DFT results

Al_C in 4H-silicon carbide in P6_3mc (4H polytype, C(h) site, q = -1, no phonon-carrier scattering, defect concentration 1×10²⁰ cm⁻³, directionally averaged) was studied in HSE06 (partly with r2SCAN force constants) + T-matrix and Boltzmann transport (remark: the same calculation in r2SCAN missed its lab check on dopants that give free carriers; the defect's scattering is probably a little low; from a small supercell, whose images affect the defect strongly), where its lattice thermal conductivity at 300 K (with only the defect's force-constant change) equals 236 W/(m K).